First-principles data

reaction Ni(Cp)* → Ni* + (Cp)* on Ni/Si-terminated NiSi(010) (axes b < a < c); harmonic transition-state theory on RPBE//rev-vdW-DF2; decadic logarithm of the forward rate coefficient in s⁻¹ at 200 °C: 4.6; decadic logarithm of the forward rate coefficient in s⁻¹ at 300 °C: 6.0; decadic logarithm of the forward rate coefficient in s⁻¹ at 400 °C: 7.0; log10 of the reverse rate coefficient in s⁻¹ per surface site at 300 °C, for unit coverages of the reacting species: 5.0
the reaction IrCl(CO)3* → Ir(CO)3* + Cl* on Ir(111) precovered with 3.9 C2H5 per nm², 1.03 nm² cell; harmonic transition-state theory on r²SCAN+rVV10//rev-vdW-DF2 (remark: the same calculation in rev-vdW-DF2 missed its lab check on clean surfaces' barriers; the layer rearranges into a higher form than its reference, and a lower one may exist; an adsorbed state may be short-lived; it may split as it lands; the saddle has no imaginary mode on a rigid slab; may be too fast, as any rise to the separated fragments isn't counted); decadic logarithm of the forward rate coefficient in s⁻¹ at 200 °C: 8.3; decadic logarithm of the forward rate coefficient in s⁻¹ at 300 °C: 9.0; decadic logarithm of the forward rate coefficient in s⁻¹ at 400 °C: 9.5
reaction AlH(acac)* → AlH* + acac* on Al-terminated Ni2Al3(10-11), acac: acetylacetonate; harmonic transition-state theory on rev-vdW-DF2 (remark: this method missed its lab check on barriers); decadic logarithm of the forward rate coefficient in s⁻¹ at 200 °C: 2.9; decadic logarithm of the forward rate coefficient in s⁻¹ at 300 °C: 4.7; decadic logarithm of the forward rate coefficient in s⁻¹ at 400 °C: 6.0; log10 of the reverse rate coefficient in s⁻¹ per surface site at 300 °C, for unit coverages of the reacting species: 5.5
the reaction RhCl(CO)2* → RhCl(CO)* + CO* on Rh(211) precovered with 10.3 B per nm², 1.07 nm² cell; harmonic transition-state theory on optB88-vdW//rev-vdW-DF2 (remark: the same calculation in rev-vdW-DF2 missed its lab check on clean surfaces' barriers; it may split as it lands; may be too fast, as any rise to the separated fragments isn't counted); decadic logarithm of the forward rate coefficient in s⁻¹ at 200 °C: 11.0; decadic logarithm of the forward rate coefficient in s⁻¹ at 300 °C: 11.4; decadic logarithm of the forward rate coefficient in s⁻¹ at 400 °C: 11.6
reaction AlH3(N(CH3)3)* → AlH3* + N(CH3)3* on Al/Sc-terminated Al3Sc(111) precovered with 2.5 Me-amd per nm², 2.03 nm² cell, Me-amd: N,N'-dimethylacetamidinate; harmonic transition-state theory on optB88-vdW//rev-vdW-DF2 (remark: the same calculation in rev-vdW-DF2 missed its lab check on clean surfaces' barriers; the layer rearranges into a higher form than its reference, and a lower one may exist; it may split as it lands; only an estimate, as no saddle converged; may be too fast, as any rise to the separated fragments isn't counted); decadic logarithm of the forward rate coefficient in s⁻¹ at 200 °C: 8.8; decadic logarithm of the forward rate coefficient in s⁻¹ at 300 °C: 9.7; decadic logarithm of the forward rate coefficient in s⁻¹ at 400 °C: 10.4
SiH2Cl2* dissociation to SiHCl2* + H* on the (110) face of Si-terminated Mo3Si carrying 3.0 CO per nm², slab area 1.35 × 10⁻¹⁴ cm² per cell; harmonic transition-state theory on RPBE//rev-vdW-DF2 (remark: an adsorbed state may be short-lived; it may split as it lands); decadic logarithm of the forward rate coefficient in s⁻¹ at 200 °C: 11.1; decadic logarithm of the forward rate coefficient in s⁻¹ at 300 °C: 11.5; decadic logarithm of the forward rate coefficient in s⁻¹ at 400 °C: 11.8
reaction AlH3(N(CH3)3)* → AlH3* + N(CH3)3* on Mo(110) precovered with 2.3 acac per nm², 1.75 nm² cell, acac: acetylacetonate; harmonic transition-state theory on optB88-vdW//rev-vdW-DF2 (remark: the same calculation in rev-vdW-DF2 missed its lab check on clean surfaces' barriers; it may split as it lands; the layer has a lower arrangement that the search missed; only an estimate, as no saddle converged; may be too fast, as any rise to the separated fragments isn't counted); decadic logarithm of the forward rate coefficient in s⁻¹ at 200 °C: 0.3; decadic logarithm of the forward rate coefficient in s⁻¹ at 300 °C: 2.8; decadic logarithm of the forward rate coefficient in s⁻¹ at 400 °C: 4.6
surface reaction Hf(NH)Br4* + H* ⟶ Hf(NH)Br3* + HBr* on the Hf/N-terminated HfN(100) slab; harmonic transition-state theory on RPBE//rev-vdW-DF2 (remark: a much lower path may exist; the path's real top is probably higher; only an estimate, as no saddle converged; a reactant or product has no intact minimum); log10 of the forward rate constant in s⁻¹ at 200 °C, per site at unit coverages: -11.9; log10 of the forward rate constant in s⁻¹ at 300 °C, per site at unit coverages: -7.5; log10 of the forward rate constant in s⁻¹ at 400 °C, per site at unit coverages: -4.4
the reaction MoH2(NH3)Cp2* → MoH2Cp2* + NH3* on Mo/N-terminated β-Mo2N(001); harmonic transition-state theory on optB88-vdW//rev-vdW-DF2 (remark: the same calculation in rev-vdW-DF2 missed its lab check on barriers; an adsorbate's ring lies on the surface, and has nearly left its metal; the barrier may be far too high, as the path may not begin at the reactant's lowest pose); decadic logarithm of the forward rate coefficient in s⁻¹ at 200 °C: 0.4; decadic logarithm of the forward rate coefficient in s⁻¹ at 300 °C: 2.7; decadic logarithm of the forward rate coefficient in s⁻¹ at 400 °C: 4.3
HCHO* → CH2* + O*, Al/Cu-terminated θ-CuAl2(101); harmonic transition-state theory on rev-vdW-DF2 (remark: this method missed its lab check on barriers); decadic logarithm of the forward rate coefficient in s⁻¹ at 200 °C: 7.4; decadic logarithm of the forward rate coefficient in s⁻¹ at 300 °C: 8.4; decadic logarithm of the forward rate coefficient in s⁻¹ at 400 °C: 9.1; log10 of the reverse rate coefficient in s⁻¹ per surface site at 300 °C, for unit coverages of the reacting species: -3.8; log10 of the reaction probability per incident gas molecule at 300 °C: 0.0
cyclo[C(CH3)(SiCl3)CHCHCHCH]* → cyclo[C(CH3)(SiCl2)CHCHCHCH]* + Cl* on the Si-terminated ZrSi2(021) surface (axes c < a < b); harmonic transition-state theory on RPBE//rev-vdW-DF2 (remark: the reactant is unbound in this method, so this means little); decadic logarithm of the forward rate coefficient in s⁻¹ at 200 °C: -2.1; decadic logarithm of the forward rate coefficient in s⁻¹ at 300 °C: 0.5; decadic logarithm of the forward rate coefficient in s⁻¹ at 400 °C: 2.4
the reaction Si2Cl6* → SiCl2SiCl3* + Cl* on Co/Si-terminated CoSi(100) precovered with 1.9 (EtCp) per nm², 1.56 nm² cell; harmonic transition-state theory on rev-vdW-DF2 (remark: this method missed its lab check on clean surfaces' barriers; may be too fast, as any rise to the separated fragments isn't counted); decadic logarithm of the forward rate coefficient in s⁻¹ at 200 °C: 11.8; decadic logarithm of the forward rate coefficient in s⁻¹ at 300 °C: 11.9; decadic logarithm of the forward rate coefficient in s⁻¹ at 400 °C: 12.1; log10 of the reactive uptake coefficient at 300 °C, excluding site blocking by the layer: 0.0